First-principles data

compound  space group  functional  remark  total magnetic moment per atom [μB per atom]
O<sub>2</sub>Rb<sub>5</sub>RhTe  P4/mmm, #123  r2SCAN  -  0.22
BaLaNiO<sub>6</sub>Ru  I-4, #82  HSE06  doubtful: the run may have ended in a false, metastable or unconverged electronic or spin state  0.30
Cl<sub>6</sub>NbV  Fm-3m, #225  PBEsol+SOC  -  0.25
Co<sub>5</sub>W  Cmmm, #65  PBEsol  -  0.63